bare ruthenium(0001), reaction HfCp(NMe2)3 → C11H22HfN3* + H* (by C-H scission; HfCp(NMe2)3 = (cyclopentadienyl)tris(dimethylamido)hafnium) at a full inhibitor layer of CF3COOH (bound by CF3COOH → C2O2F3* + ½ H2; 6.3 per nm²), in-plane cell area 1.57 nm², pressure of the gas 10 Pa by transition-state theory on rev-vdW-DF2//r²SCAN+rVV10 (remark: not checked against measurements; from a constrained structure, not a true saddle; the adsorbed precursor is ionized, so this holds only at about one per cell; the final products' energy is unknown; the inhibitors move aside, over an unknown barrier; with estimated vibrations) → log₁₀ of the net reaction rate per surface site (s⁻¹) at 150 °C, side reactions ignored -63.5, log₁₀ of the net reaction rate per surface site (s⁻¹) at 250 °C, side reactions ignored -52.7, log₁₀ of the net reaction rate per surface site (s⁻¹) at 350 °C, side reactions ignored -45.3
amorphous SiO2 with 4.1 OH per nm², reaction O-H* + HfCp2Cl2 → O-Hf(C5H5)2Cl* + HCl (HfCp2Cl2 = dichlorobis(cyclopentadienyl)hafnium), 1.45 nm² cell, gas at 10 Pa by transition-state theory on HSE06-D3(BJ)//r²SCAN+rVV10 (remark: r2SCAN+rVV10 missed its lab check on sticking probabilities; a lower path may exist; one patch of a glass that a learned potential made; the adsorbed and transition states count from slightly different forms of the surface; the slab has a lower form) → log₁₀ of the net reaction rate per surface site (s⁻¹) at 150 °C, side reactions ignored -0.2, log₁₀ of the net reaction rate per surface site (s⁻¹) at 250 °C, side reactions ignored 1.2, log₁₀ of the net reaction rate per surface site (s⁻¹) at 350 °C, side reactions ignored 0.5, log₁₀ of the net reaction rate per surface site (s⁻¹) at 450 °C, side reactions ignored 0.0
amorphous Si3N4 with 4.3 NH2 and 4.3 NH per nm², reaction Mo(CO)6 → MoC6O6(NH2)* (in which the surface's Si-N bond parts, with what it took from the surface in brackets) at a full inhibitor layer of HCOOH (bound by HCOOH + NH2* → CHO2* + NH3; 4.3 per nm²), 1.16 nm² cell, gas at 10 Pa by transition-state theory on optB88-vdW//r²SCAN+rVV10 (remark: not checked against measurements; its edge-sharing tetrahedra may be unusually reactive; one patch of a glass that a learned potential made; the slab has a lower form; with estimated vibrations) → log₁₀ of the net reaction rate per surface site (s⁻¹) at 150 °C, side reactions ignored -11.8, log₁₀ of the net reaction rate per surface site (s⁻¹) at 250 °C, side reactions ignored -10.0, log₁₀ of the net reaction rate per surface site (s⁻¹) at 350 °C, side reactions ignored -8.7